{"formula": "AlGe2In2RhY3", "sg": "Ama2, orthorhombic", "xc": "PET-OMAD-S (machine-learned potential)", "formation energy [eV/atom]": -0.82}